Relaxed structures from a DFT study of W on Si's site at the C core of the basal 30° Shockley partial in SiC (P63mc)

They can include metastable forms and reference structures, such as a clean host or a free molecule. Learned potentials proposed many of the starting structures, and made any amorphous part.

The defect in the dipole's cell (C448Si447W), relaxed in r2SCAN:
896
Lattice="19.1785 -20.1684 -0.681 18.2296 20.1684 0.7312 0 0 12.3107" pbc="T T T"
Si 20.821 -2.201 0.132
C 15.387 -0.334 0.072
W 11.822 0.322 0.122
C 17.267 -17.958 0.192
Si 20.833 -17.333 0.196
C 20.885 -15.442 0.249
C 20.899 -5.354 0.242
Si 19.108 -4.731 0.229
C 19.055 -2.836 0.157
C 24.434 -2.8 0.184
Si 15.485 -2.229 0.189
Si 26.21 -2.137 0.196
C 15.55 -15.436 0.286
Si 19.111 -14.81 0.26
C 19.14 -12.915 0.291
C 24.496 -12.921 0.315
Si 15.584 -12.29 0.324
Si 20.923 -12.29 0.291
C 15.592 -10.406 0.324
C 20.932 -10.398 0.302
Si 17.369 -9.775 0.302
Si 22.713 -9.762 0.323
C 17.363 -7.882 0.284
C 22.707 -7.86 0.317
Si 15.583 -7.266 0.299
Si 20.92 -7.245 0.284
C 15.563 -5.38 0.271
Si 13.78 -4.766 0.312
Si 24.475 -4.696 0.278
C 13.732 -2.873 0.274
C 13.805 -12.906 0.364
Si 26.284 -12.302 0.36
C 10.257 -10.392 0.427
C 26.286 -10.399 0.384
Si 12.036 -9.776 0.375
C 12.034 -7.894 0.357
Si 10.255 -7.282 0.416
Si 26.285 -7.21 0.392
C 10.253 -5.406 0.424
C 26.281 -5.299 0.358
Si 10.245 -2.361 0.432
Si 28.069 -9.765 0.45
C 28.067 -7.854 0.476
Si 8.477 -4.788 0.506
Si 29.895 -4.698 0.543
C 10.227 -0.517 0.463
C 31.673 -5.35 0.596
C 8.479 -2.911 0.562
C 29.94 -2.801 0.603
C 3.225 -2.842 0.667
Si 5.007 -2.218 0.653
Si 31.753 -2.192 0.69
C 5.09 -0.323 0.746
Si 8.595 0.275 0.729
C 31.878 -0.297 0.837
Si 3.333 0.312 0.774
Si 35.419 0.321 0.839
Si 30.141 0.344 0.91
C 3.424 2.203 0.874
Si 7.024 2.806 0.945
C 8.816 2.144 1.002
C 30.201 2.242 1.025
Si 33.737 2.844 0.962
C 7.077 4.699 0.998
Si 5.292 5.345 0.966
Si 28.479 2.971 1.142
Si 10.685 5.305 1.12
Si 32.016 5.373 1.069
C 10.687 7.216 1.122
C 28.489 4.826 1.163
Si 26.71 5.42 1.24
C 26.708 7.297 1.232
Si 12.471 7.857 1.203
Si 28.487 7.904 1.172
C 12.464 9.756 1.214
Si 24.927 10.401 1.228
C 24.93 12.282 1.224
Si 12.472 12.924 1.247
C 24.999 2.252 1.315
C 12.495 4.697 1.254
C 23.182 4.753 1.321
Si 16.078 5.35 1.323
Si 21.405 5.374 1.341
C 16.052 7.246 1.28
C 21.384 7.265 1.308
Si 17.829 7.877 1.302
Si 23.154 7.898 1.284
C 17.818 9.766 1.291
C 23.15 9.777 1.266
Si 14.248 10.392 1.26
Si 19.597 10.4 1.292
C 14.253 12.292 1.281
C 19.604 12.293 1.3
Si 17.828 12.916 1.309
Si 23.161 12.912 1.27
C 17.853 14.805 1.34
C 23.177 14.795 1.302
Si 16.082 15.439 1.339
Si 21.413 15.434 1.338
Si 25.076 0.353 1.436
C 14.341 2.183 1.418
C 19.707 2.215 1.425
Si 12.535 2.814 1.377
Si 17.92 2.836 1.423
Si 23.225 2.865 1.37
C 17.865 4.725 1.355
C 16.131 17.334 1.401
Si 17.922 17.964 1.419
C 23.345 -0.297 1.525
Si 19.811 0.319 1.531
C 17.999 19.859 1.497
C 18.061 -0.324 1.568
Si 14.503 0.285 1.619
C 19.928 -17.959 1.721
Si 18.164 -17.33 1.739
C 16.395 -2.851 1.728
C 21.733 -2.823 1.693
Si 18.153 -2.214 1.683
Si 23.504 -2.182 1.688
C 18.213 -15.44 1.793
Si 16.444 -14.807 1.824
Si 21.786 -14.813 1.799
C 21.815 -12.914 1.829
Si 18.251 -12.292 1.834
C 18.26 -10.404 1.839
Si 20.039 -9.769 1.838
C 14.7 -7.89 1.848
C 20.032 -7.873 1.824
Si 18.249 -7.256 1.816
C 18.228 -5.367 1.779
C 23.583 -5.334 1.819
Si 16.444 -4.746 1.792
Si 21.785 -4.719 1.774
C 27.207 -2.721 1.816
Si 12.85 -2.291 1.844
C 12.767 -0.411 1.795
C 16.47 -12.915 1.854
Si 12.923 -12.278 1.914
Si 23.602 -12.291 1.852
C 12.928 -10.401 1.906
C 23.608 -10.394 1.869
Si 14.704 -9.778 1.867
Si 25.392 -9.757 1.914
C 25.388 -7.846 1.92
Si 12.919 -7.28 1.886
Si 23.598 -7.23 1.861
C 12.907 -5.4 1.873
Si 27.192 -4.653 1.903
Si 9.365 -9.775 1.974
C 9.363 -7.899 1.961
Si 7.589 -7.278 2.025
Si 28.965 -7.222 2.033
Si 11.127 -4.793 1.962
C 11.098 -2.9 1.992
C 7.596 -5.403 2.053
C 28.976 -5.317 2.051
Si 5.836 -4.75 2.111
Si 7.647 -2.254 2.141
Si 29.052 -2.159 2.144
Si 32.581 -4.722 2.159
C 5.868 -2.858 2.175
C 32.631 -2.825 2.227
Si 2.35 -2.207 2.218
Si 34.43 -2.201 2.267
C 7.748 -0.357 2.266
C 2.422 -0.312 2.293
Si 0.667 0.318 2.316
Si 5.985 0.294 2.308
Si 27.635 0.55 2.347
C 34.517 -0.306 2.366
Si 32.76 0.329 2.402
Si 4.332 2.826 2.435
C 29.273 -0.293 2.455
C 6.107 2.185 2.453
C 32.843 2.218 2.496
C 4.386 4.719 2.49
Si 9.764 2.733 2.625
Si 31.091 2.86 2.566
C 9.788 4.649 2.626
C 31.124 4.749 2.614
Si 7.993 5.314 2.561
C 8.005 7.226 2.584
C 27.619 2.368 2.705
Si 29.369 5.417 2.694
C 29.376 7.294 2.703
Si 9.79 7.853 2.653
C 9.786 9.758 2.679
Si 11.568 10.395 2.744
Si 25.852 2.918 2.824
C 25.827 4.791 2.797
Si 13.398 5.337 2.799
Si 24.054 5.397 2.844
C 13.375 7.234 2.757
C 18.721 7.255 2.847
C 24.043 7.282 2.82
Si 15.155 7.869 2.808
Si 20.495 7.886 2.845
Si 25.817 7.904 2.777
C 15.144 9.76 2.805
C 20.486 9.771 2.829
C 25.815 9.777 2.759
Si 16.926 10.396 2.828
Si 22.263 10.404 2.81
C 11.569 12.302 2.771
C 16.932 12.292 2.842
C 22.269 12.292 2.812
Si 15.153 12.916 2.83
Si 20.497 12.917 2.84
C 11.601 2.12 2.882
C 22.358 2.23 2.928
Si 20.58 2.848 2.95
C 15.192 4.713 2.862
C 20.528 4.736 2.891
Si 18.747 5.362 2.886
C 15.178 14.808 2.862
C 20.518 14.803 2.871
Si 18.75 15.437 2.889
C 18.796 17.331 2.947
C 26.055 -0.247 2.99
Si 22.45 0.335 3.044
C 17.043 2.204 2.972
Si 15.246 2.824 2.95
C 15.439 -0.343 3.143
C 20.705 -0.312 3.089
Si 17.174 0.308 3.093
C 19.056 -2.836 3.235
Si 20.819 -2.2 3.211
C 17.266 -17.957 3.269
Si 20.829 -17.332 3.274
C 20.883 -15.441 3.328
Si 19.11 -14.809 3.338
C 15.575 -5.388 3.348
C 20.899 -5.355 3.32
Si 19.109 -4.732 3.307
C 24.45 -2.787 3.261
Si 15.509 -2.235 3.265
Si 26.237 -2.117 3.28
Si 11.795 0.228 3.32
C 15.551 -15.436 3.362
C 13.806 -12.906 3.441
C 19.139 -12.914 3.369
C 24.497 -12.921 3.392
Si 15.585 -12.292 3.401
Si 20.923 -12.29 3.369
C 15.594 -10.409 3.4
C 20.932 -10.398 3.38
Si 17.371 -9.777 3.379
Si 22.713 -9.763 3.401
C 12.035 -7.902 3.435
C 17.367 -7.885 3.361
C 22.707 -7.862 3.395
Si 15.589 -7.271 3.377
Si 20.92 -7.246 3.362
C 26.283 -5.298 3.434
Si 13.795 -4.782 3.394
Si 24.48 -4.689 3.355
C 13.769 -2.897 3.353
C 10.256 -10.393 3.505
C 26.287 -10.401 3.462
Si 12.037 -9.781 3.453
Si 28.069 -9.766 3.527
Si 10.252 -7.299 3.491
Si 26.285 -7.21 3.468
C 10.247 -5.433 3.501
C 28.067 -7.854 3.553
Si 8.477 -4.794 3.591
Si 29.894 -4.699 3.626
Si 10.235 -2.334 3.609
C 31.672 -5.35 3.674
C 8.475 -2.919 3.657
C 3.215 -2.844 3.743
C 29.936 -2.803 3.693
Si 4.993 -2.219 3.731
Si 31.748 -2.187 3.774
C 5.059 -0.324 3.815
Si 3.314 0.313 3.846
C 31.859 -0.294 3.933
Si 8.582 0.258 3.877
Si 35.42 0.321 3.915
Si 30.102 0.352 4.005
C 3.418 2.205 3.953
Si 7.027 2.803 4.03
Si 33.737 2.845 4.038
Si 5.294 5.345 4.045
C 8.807 2.138 4.093
C 30.204 2.239 4.109
C 7.078 4.697 4.077
Si 32.017 5.372 4.146
Si 7.108 7.863 4.119
C 10.218 -0.517 4.163
Si 28.474 2.927 4.229
C 28.485 4.802 4.245
Si 10.697 5.298 4.197
C 10.69 7.213 4.199
C 12.502 4.685 4.321
Si 26.711 5.414 4.318
C 26.708 7.293 4.309
Si 12.472 7.857 4.28
Si 28.486 7.904 4.25
C 12.464 9.756 4.291
C 23.149 9.776 4.343
Si 14.249 10.392 4.338
Si 24.927 10.4 4.306
C 24.929 12.281 4.303
Si 12.472 12.924 4.325
Si 23.159 12.91 4.348
C 24.998 2.261 4.389
Si 12.541 2.789 4.42
Si 23.225 2.866 4.446
C 17.867 4.726 4.433
C 23.182 4.754 4.398
Si 16.08 5.35 4.401
Si 21.405 5.374 4.418
C 16.053 7.246 4.358
C 21.383 7.265 4.386
Si 17.829 7.877 4.38
Si 23.154 7.897 4.361
C 17.818 9.766 4.369
Si 19.598 10.4 4.37
C 14.253 12.292 4.359
C 19.604 12.293 4.378
Si 17.828 12.916 4.386
C 17.853 14.805 4.418
C 23.173 14.792 4.379
Si 16.082 15.439 4.416
Si 21.409 15.432 4.416
Si 25.114 0.37 4.497
C 14.363 2.186 4.488
C 19.71 2.215 4.504
Si 17.923 2.836 4.502
C 16.131 17.333 4.477
Si 17.921 17.964 4.495
C 23.365 -0.289 4.586
Si 19.812 0.32 4.613
C 17.998 19.859 4.573
C 18.064 -0.322 4.654
Si 14.552 0.29 4.661
C 19.925 -17.959 4.799
Si 18.162 -17.33 4.817
C 16.403 -2.851 4.811
C 21.736 -2.82 4.769
Si 18.157 -2.213 4.764
Si 23.508 -2.174 4.761
C 12.864 -0.378 4.756
C 18.212 -15.44 4.872
Si 16.443 -14.807 4.902
Si 21.785 -14.811 4.877
C 16.469 -12.915 4.933
C 21.815 -12.913 4.907
Si 18.25 -12.292 4.913
Si 23.604 -12.293 4.929
C 18.26 -10.404 4.918
C 23.609 -10.395 4.947
Si 14.709 -9.784 4.945
Si 20.039 -9.769 4.916
C 14.709 -7.901 4.925
C 20.033 -7.874 4.902
Si 18.251 -7.257 4.894
Si 23.599 -7.23 4.937
C 12.932 -5.434 4.948
C 18.231 -5.368 4.858
C 23.584 -5.334 4.893
Si 16.447 -4.747 4.872
Si 21.786 -4.717 4.851
C 27.198 -2.731 4.897
Si 12.883 -2.278 4.888
Si 12.924 -12.279 4.991
C 12.93 -10.403 4.984
Si 25.393 -9.758 4.991
C 9.362 -7.902 5.042
C 25.389 -7.846 4.997
Si 12.932 -7.299 4.963
Si 11.157 -4.849 5.022
Si 27.189 -4.657 4.981
C 11.175 -3.02 5.025
Si 9.364 -9.777 5.054
Si 7.588 -7.279 5.105
Si 28.965 -7.224 5.111
C 7.591 -5.406 5.131
C 28.974 -5.321 5.129
Si 5.83 -4.754 5.189
Si 32.583 -4.723 5.236
Si 7.606 -2.248 5.216
Si 29.023 -2.148 5.223
C 5.843 -2.868 5.251
C 32.636 -2.828 5.303
Si 2.346 -2.208 5.297
Si 34.433 -2.201 5.343
C 7.616 -0.357 5.33
C 2.416 -0.312 5.373
C 34.526 -0.306 5.441
Si 0.662 0.318 5.395
Si 5.924 0.3 5.386
C 29.161 -0.263 5.515
Si 32.773 0.33 5.471
C 6.094 2.188 5.53
Si 4.327 2.831 5.513
C 32.847 2.22 5.573
Si 31.095 2.862 5.64
C 4.384 4.722 5.567
Si 8 5.31 5.638
Si 9.794 2.733 5.692
C 9.796 4.651 5.702
C 31.125 4.75 5.691
C 8.007 7.223 5.662
Si 9.791 7.852 5.729
C 27.591 2.372 5.778
Si 29.371 5.419 5.763
C 13.375 7.233 5.832
C 29.376 7.294 5.778
C 9.786 9.758 5.755
C 25.814 9.776 5.837
Si 11.568 10.395 5.821
C 11.569 12.302 5.849
C 10.253 -0.525 5.917
C 11.642 2.15 5.944
Si 25.837 2.928 5.899
C 15.193 4.714 5.941
C 25.821 4.797 5.877
Si 13.396 5.331 5.87
Si 24.051 5.4 5.922
C 18.721 7.255 5.926
C 24.041 7.284 5.898
Si 15.155 7.868 5.885
Si 20.495 7.885 5.923
Si 25.817 7.903 5.854
C 15.144 9.76 5.882
C 20.486 9.771 5.907
Si 16.926 10.395 5.906
Si 22.263 10.403 5.888
C 16.932 12.291 5.92
C 22.268 12.291 5.89
Si 15.154 12.916 5.908
Si 20.496 12.916 5.918
C 15.179 14.807 5.94
C 20.516 14.802 5.95
C 25.948 -0.285 6.046
C 22.362 2.23 6.007
Si 15.246 2.825 6.022
Si 20.582 2.848 6.029
C 20.529 4.736 5.969
Si 18.748 5.362 5.965
Si 18.749 15.437 5.967
C 18.792 17.33 6.025
Si 22.462 0.336 6.115
Si 27.59 0.554 6.141
C 17.044 2.206 6.051
C 15.43 -0.335 6.227
C 20.713 -0.311 6.168
Si 11.882 0.255 6.196
Si 17.167 0.31 6.178
C 17.266 -17.957 6.348
C 19.058 -2.835 6.316
C 24.433 -2.8 6.34
Si 15.508 -2.226 6.343
Si 20.823 -2.2 6.29
Si 20.828 -17.331 6.352
C 15.55 -15.436 6.441
C 20.882 -15.44 6.405
Si 19.109 -14.809 6.415
C 19.139 -12.914 6.446
Si 20.923 -12.289 6.447
C 17.367 -7.884 6.44
Si 20.92 -7.245 6.439
C 15.573 -5.384 6.426
C 20.9 -5.354 6.398
Si 19.11 -4.731 6.385
Si 24.474 -4.696 6.433
C 13.767 -2.878 6.425
Si 26.209 -2.137 6.352
C 13.805 -12.907 6.52
C 24.5 -12.925 6.469
Si 15.584 -12.292 6.48
C 15.594 -10.409 6.481
C 20.932 -10.398 6.458
C 26.287 -10.401 6.539
Si 12.037 -9.782 6.532
Si 17.37 -9.776 6.458
Si 22.713 -9.762 6.479
C 12.035 -7.903 6.513
C 22.707 -7.861 6.473
Si 15.588 -7.269 6.454
Si 26.285 -7.21 6.547
C 26.281 -5.298 6.513
Si 13.793 -4.771 6.466
Si 10.265 -2.33 6.508
C 10.256 -10.395 6.584
Si 28.069 -9.765 6.604
C 28.066 -7.854 6.631
Si 10.252 -7.296 6.572
C 10.25 -5.433 6.573
Si 8.484 -4.784 6.659
Si 29.895 -4.698 6.698
C 8.492 -2.905 6.705
C 31.673 -5.35 6.752
C 3.211 -2.845 6.823
C 29.94 -2.801 6.759
Si 4.987 -2.219 6.81
Si 31.753 -2.192 6.845
Si 8.676 0.224 6.809
C 5.037 -0.325 6.901
Si 3.304 0.315 6.931
C 31.879 -0.297 6.992
Si 35.418 0.321 6.995
C 3.414 2.206 7.03
Si 30.142 0.344 7.065
Si 7.046 2.783 7.098
Si 33.737 2.844 7.117
Si 5.3 5.339 7.12
C 8.846 2.111 7.152
C 30.201 2.242 7.181
C 7.087 4.685 7.152
Si 32.016 5.372 7.225
Si 7.109 7.862 7.195
Si 28.479 2.971 7.297
C 28.489 4.826 7.319
Si 10.697 5.302 7.273
C 10.69 7.217 7.276
Si 28.487 7.902 7.329
C 12.503 4.696 7.4
Si 26.709 5.42 7.396
C 16.052 7.247 7.436
C 26.707 7.296 7.387
Si 12.472 7.858 7.356
Si 23.154 7.897 7.44
C 12.464 9.757 7.368
C 17.818 9.766 7.447
C 23.149 9.776 7.422
Si 14.249 10.392 7.415
Si 19.597 10.4 7.448
Si 24.927 10.399 7.384
C 14.253 12.292 7.437
C 24.928 12.28 7.381
Si 12.473 12.925 7.402
Si 23.159 12.909 7.427
C 24.999 2.252 7.471
Si 12.539 2.803 7.483
Si 23.225 2.865 7.527
C 17.866 4.726 7.512
C 23.182 4.753 7.477
Si 16.078 5.351 7.478
Si 21.405 5.373 7.497
C 21.384 7.265 7.464
Si 17.829 7.877 7.458
C 19.604 12.293 7.456
Si 17.828 12.916 7.464
C 17.852 14.805 7.496
C 23.172 14.791 7.458
Si 16.081 15.439 7.495
Si 21.409 15.432 7.494
Si 25.076 0.353 7.593
C 14.354 2.192 7.564
C 19.708 2.215 7.583
Si 17.921 2.837 7.58
C 16.13 17.334 7.557
Si 17.92 17.964 7.575
C 18.062 -0.322 7.733
C 23.345 -0.297 7.682
Si 14.492 0.296 7.725
Si 19.811 0.32 7.692
C 17.998 19.859 7.655
Si 18.154 -2.212 7.843
Si 23.504 -2.181 7.845
C 12.754 -0.358 7.788
C 19.927 -17.959 7.878
Si 18.163 -17.329 7.895
C 18.212 -15.44 7.949
C 18.229 -5.367 7.936
Si 16.445 -4.744 7.949
Si 21.785 -4.718 7.931
C 16.398 -2.849 7.891
C 21.733 -2.823 7.851
Si 12.847 -2.25 7.945
Si 16.444 -14.807 7.98
Si 21.787 -14.813 7.953
C 16.47 -12.915 8.011
C 21.816 -12.914 7.984
Si 18.25 -12.291 7.991
Si 23.604 -12.293 8.005
C 18.26 -10.404 7.996
C 23.609 -10.395 8.024
Si 14.705 -9.778 8.023
Si 20.039 -9.769 7.994
C 14.702 -7.892 8.002
C 20.032 -7.873 7.98
Si 12.922 -7.281 8.038
Si 18.25 -7.256 7.972
Si 23.598 -7.23 8.016
C 12.913 -5.405 8.02
C 23.583 -5.334 7.975
C 27.207 -2.721 7.971
Si 12.923 -12.278 8.07
C 12.929 -10.402 8.063
Si 9.364 -9.775 8.132
Si 25.392 -9.757 8.068
C 9.363 -7.9 8.12
C 25.388 -7.846 8.074
Si 11.137 -4.788 8.083
Si 27.192 -4.653 8.058
C 11.12 -2.913 8.064
Si 7.59 -7.274 8.18
Si 28.966 -7.222 8.188
C 7.597 -5.4 8.204
C 28.976 -5.317 8.206
Si 5.837 -4.748 8.262
Si 32.582 -4.722 8.315
C 5.863 -2.86 8.32
Si 7.642 -2.24 8.278
Si 29.052 -2.159 8.299
C 32.631 -2.825 8.383
Si 2.348 -2.208 8.376
Si 34.431 -2.201 8.423
C 7.707 -0.354 8.351
Si 5.976 0.292 8.43
C 2.417 -0.313 8.458
C 34.518 -0.306 8.523
Si 0.665 0.319 8.477
Si 27.636 0.55 8.503
C 29.274 -0.294 8.61
Si 32.761 0.329 8.558
C 6.107 2.183 8.6
Si 4.335 2.826 8.586
C 4.387 4.719 8.643
C 32.843 2.218 8.652
Si 31.091 2.86 8.722
Si 7.998 5.312 8.713
C 8.005 7.226 8.739
Si 9.785 2.731 8.76
C 9.791 4.654 8.776
C 31.124 4.749 8.77
Si 29.369 5.417 8.85
Si 9.789 7.855 8.805
C 9.786 9.759 8.833
C 27.62 2.368 8.86
Si 13.396 5.342 8.942
C 13.375 7.239 8.91
C 29.376 7.294 8.859
Si 25.817 7.903 8.933
C 25.815 9.777 8.915
Si 11.569 10.395 8.899
C 11.569 12.302 8.926
C 11.629 2.172 9.013
Si 25.852 2.918 8.98
C 15.189 4.715 9.019
C 20.527 4.736 9.048
C 25.827 4.791 8.953
Si 18.746 5.362 9.043
Si 24.054 5.398 9
C 18.721 7.255 9.004
C 24.043 7.282 8.976
Si 15.155 7.87 8.963
Si 20.494 7.886 9.001
C 15.145 9.761 8.96
C 20.486 9.771 8.985
Si 16.926 10.396 8.983
Si 22.263 10.404 8.966
C 16.932 12.292 8.998
C 22.268 12.292 8.969
Si 15.153 12.917 8.986
Si 20.496 12.916 8.996
C 15.178 14.808 9.018
C 20.517 14.802 9.029
Si 18.75 15.437 9.045
C 26.056 -0.247 9.146
C 17.036 2.205 9.13
C 22.357 2.23 9.085
Si 15.239 2.825 9.095
Si 20.578 2.848 9.107
C 18.794 17.33 9.104
C 20.703 -0.312 9.248
Si 11.762 0.28 9.237
Si 17.15 0.309 9.249
Si 22.449 0.335 9.202
C 15.397 -0.335 9.29
C 17.267 -17.957 9.425
Si 20.833 -17.333 9.428
C 19.053 -2.836 9.395
C 24.45 -2.787 9.417
Si 15.49 -2.228 9.416
Si 20.818 -2.2 9.369
Si 26.238 -2.117 9.436
C 15.551 -15.436 9.518
C 20.884 -15.442 9.482
Si 19.111 -14.81 9.493
C 19.139 -12.914 9.524
C 24.496 -12.921 9.547
Si 20.923 -12.29 9.524
C 20.932 -10.398 9.536
Si 17.369 -9.774 9.535
C 17.364 -7.882 9.517
Si 15.584 -7.266 9.531
Si 20.919 -7.245 9.517
C 15.566 -5.38 9.502
C 20.898 -5.354 9.477
Si 13.784 -4.767 9.537
Si 19.107 -4.731 9.464
Si 24.481 -4.689 9.51
C 13.741 -2.874 9.49
C 10.213 -0.483 9.475
C 13.806 -12.906 9.598
Si 15.584 -12.29 9.558
Si 26.285 -12.302 9.59
C 15.593 -10.406 9.557
C 26.286 -10.399 9.616
Si 12.036 -9.776 9.608
Si 22.713 -9.763 9.556
C 12.034 -7.895 9.589
C 22.706 -7.862 9.55
Si 10.254 -7.282 9.643
Si 26.285 -7.21 9.623
C 10.252 -5.411 9.643
C 26.284 -5.298 9.589
Si 10.236 -2.267 9.618
C 10.257 -10.391 9.662
Si 28.069 -9.765 9.682
C 28.067 -7.853 9.708
Si 8.482 -4.775 9.735
C 31.672 -5.35 9.83
Si 29.894 -4.699 9.781
C 8.483 -2.904 9.788
C 29.936 -2.803 9.849
C 3.223 -2.842 9.899
Si 5.005 -2.219 9.882
Si 31.748 -2.187 9.93
Si 8.658 0.251 9.918
C 5.084 -0.324 9.969
Si 3.33 0.312 10.004
C 31.859 -0.294 10.089
Si 35.421 0.321 10.073
C 3.423 2.203 10.106
Si 30.101 0.352 10.161
C 8.82 2.143 10.228
Si 7.035 2.799 10.17
Si 33.737 2.845 10.194
C 7.078 4.698 10.228
Si 5.295 5.344 10.196
C 30.204 2.239 10.265
Si 10.688 5.31 10.345
Si 32.017 5.373 10.302
Si 28.474 2.927 10.384
C 28.485 4.802 10.4
C 10.687 7.221 10.353
Si 12.471 7.858 10.435
Si 28.487 7.906 10.406
C 12.464 9.757 10.447
C 24.998 2.261 10.545
Si 12.533 2.831 10.53
C 12.5 4.711 10.474
Si 26.712 5.415 10.474
C 16.051 7.246 10.514
C 21.384 7.266 10.541
C 26.709 7.294 10.465
Si 17.828 7.877 10.536
Si 23.154 7.898 10.517
C 17.818 9.766 10.525
C 23.15 9.777 10.499
Si 14.249 10.392 10.493
Si 19.597 10.4 10.526
Si 24.927 10.402 10.461
C 14.253 12.292 10.514
C 19.604 12.293 10.534
C 24.93 12.283 10.457
Si 12.472 12.924 10.48
Si 17.828 12.916 10.542
Si 23.16 12.912 10.504
C 23.177 14.795 10.534
C 14.339 2.192 10.645
Si 23.225 2.866 10.601
C 17.864 4.725 10.589
C 23.182 4.754 10.554
Si 16.076 5.35 10.556
Si 21.405 5.374 10.574
C 17.853 14.805 10.574
Si 16.082 15.439 10.573
Si 21.413 15.434 10.571
C 16.132 17.333 10.634
C 23.365 -0.289 10.742
Si 25.115 0.37 10.653
C 19.704 2.215 10.661
Si 17.916 2.836 10.658
Si 17.922 17.964 10.653
C 18 19.859 10.733
C 18.045 -0.323 10.809
Si 14.506 0.298 10.809
Si 19.801 0.319 10.768
C 21.737 -2.82 10.925
Si 18.146 -2.213 10.919
Si 23.508 -2.174 10.916
C 12.771 -0.4 10.862
C 19.93 -17.96 10.954
Si 18.165 -17.331 10.973
C 18.213 -15.441 11.027
Si 21.787 -14.812 11.031
Si 18.247 -7.255 11.05
C 18.224 -5.366 11.014
C 23.584 -5.334 11.049
Si 16.438 -4.743 11.026
Si 21.786 -4.717 11.007
C 16.384 -2.846 10.966
Si 12.836 -2.295 11.031
Si 16.444 -14.807 11.057
C 16.47 -12.914 11.088
C 21.815 -12.914 11.062
Si 12.924 -12.276 11.146
Si 18.251 -12.291 11.068
Si 23.603 -12.291 11.084
C 12.928 -10.399 11.14
C 18.26 -10.403 11.073
C 23.609 -10.394 11.102
Si 14.705 -9.777 11.1
Si 20.038 -9.769 11.071
Si 25.392 -9.757 11.146
C 14.701 -7.89 11.08
C 20.031 -7.872 11.058
Si 12.922 -7.279 11.116
Si 23.598 -7.23 11.092
C 12.912 -5.402 11.099
Si 27.189 -4.657 11.137
C 27.198 -2.731 11.052
Si 9.366 -9.77 11.209
C 9.367 -7.89 11.196
C 25.389 -7.845 11.152
Si 11.132 -4.797 11.167
C 11.105 -2.932 11.166
Si 7.591 -7.273 11.257
Si 28.965 -7.224 11.266
C 7.598 -5.4 11.281
C 28.974 -5.321 11.285
Si 5.838 -4.748 11.341
Si 32.583 -4.723 11.392
C 5.866 -2.858 11.403
Si 7.643 -2.243 11.355
Si 29.023 -2.148 11.378
C 32.636 -2.828 11.459
Si 2.355 -2.207 11.452
Si 34.433 -2.201 11.499
C 2.433 -0.312 11.532
C 7.723 -0.348 11.463
Si 5.985 0.297 11.523
C 34.525 -0.307 11.597
Si 0.672 0.318 11.552
Si 32.772 0.33 11.627
C 29.161 -0.263 11.671
C 6.108 2.188 11.68
C 32.847 2.22 11.729
Si 4.334 2.827 11.664
C 4.386 4.72 11.721
Si 9.727 2.778 11.826
Si 31.095 2.862 11.796
C 31.125 4.75 11.847
Si 7.983 5.328 11.789
C 8 7.234 11.817
C 27.591 2.372 11.933
C 9.773 4.678 11.854
Si 29.371 5.42 11.919
C 29.377 7.295 11.933
Si 9.788 7.855 11.884
C 9.786 9.759 11.911
C 25.821 4.798 12.032
Si 13.393 5.335 12.026
C 13.373 7.234 11.992
Si 15.154 7.868 12.041
Si 25.818 7.905 12.009
C 15.143 9.76 12.038
C 25.817 9.78 11.992
Si 11.568 10.395 11.977
Si 22.263 10.405 12.043
C 11.569 12.302 12.004
C 22.269 12.293 12.046
C 11.583 2.276 12.082
Si 25.838 2.929 12.054
C 15.186 4.712 12.098
C 20.529 4.736 12.124
Si 18.747 5.362 12.12
Si 24.051 5.401 12.077
C 18.722 7.255 12.081
C 24.042 7.285 12.053
Si 20.495 7.886 12.078
C 20.487 9.771 12.063
Si 16.926 10.395 12.061
C 16.932 12.291 12.076
Si 15.153 12.916 12.063
Si 20.497 12.917 12.073
C 15.179 14.807 12.095
C 20.519 14.804 12.105
Si 18.751 15.438 12.122
C 25.949 -0.285 12.201
C 17.032 2.204 12.209
C 22.361 2.23 12.161
Si 15.235 2.823 12.179
Si 20.58 2.847 12.183
C 18.798 17.332 12.181
C 20.711 -0.312 12.319
Si 17.146 0.308 12.332
Si 22.46 0.335 12.268
Si 27.591 0.554 12.296
